Computed values

Task: estimate the r²SCAN+rVV10 result for an N atom (bonded to 2 C and Si, and to Si of the surface; one of 2 alike) of intact adsorbed SiH(NMe2)3 on clean CoSi2(111) with the surface stacking sequence Si/Co/Si (coverage = 0.91/nm2) (remark: at best metastable, as a reacted form is lower).
Answer: length of the shortest nitrogen–carbon bond 1.49 angstrom, maximum N–C bond length 1.50 angstrom, internuclear distance of the nitrogen-silicon bond 1.81 angstrom, N(adsorbate)-Si(surface) bond distance 2.09 angstrom and z − z(top heavy atom of the adsorbate-free surface) 2.1 angstrom

Task: estimate the r²SCAN+rVV10 result for an N atom (in C2H6N; bonded to 2 C, and to Al of the surface) of reacted SiMe2(NMe2)2 (split into C4H12NSi (on Al and N) and C2H6N (on Al)) on bare AlN(10-10) (coverage 1.08 per nm²) (remark: other products may be lower).
Answer: length of the shortest nitrogen–carbon bond 1.44 angstrom, maximum N–C bond length 1.45 angstrom, N(adsorbate)-Al(surface) bond distance 1.84 angstrom and z − z(top heavy atom of the adsorbate-free surface) 1.9 angstrom

Task: estimate the r²SCAN+rVV10 result for an N atom (bonded to 2 C and Mo) of intact adsorbed Mo(NMe2)4 on pristine ruthenium (0001) substrate (coverage = 0.99/nm2).
Answer: length of the shortest nitrogen–carbon bond 1.44 angstrom, maximum N–C bond length 1.45 angstrom, internuclear distance of the nitrogen-molybdenum bond 2.08 angstrom and z − z(top heavy atom of the adsorbate-free surface) 4.3 angstrom

Q: What does r²SCAN+rVV10 give for an N atom (bonded to 2 C and Zr, and to Si of the surface) of intact adsorbed ZrCp(NMe2)3 on amorphous Si3N4 surface with 4.3 NH2 and 4.3 NH groups per nm² (coverage = 0.86/nm2) (remark: one small patch, and a learned potential made the glass; the surface is metastable, as it has a lower form; partly dissociated, with a bond stretched by over 18%; a bond of the surface opens)?
A: The length of the shortest nitrogen–carbon bond is 1.47 angstrom, the maximum N–C bond length is 1.48 angstrom, the internuclear distance of the nitrogen-zirconium bond is 2.53 angstrom, the N(adsorbate)-Si(surface) bond distance is 1.81 angstrom and the z − z(top heavy atom of the adsorbate-free surface) is 0.3 angstrom.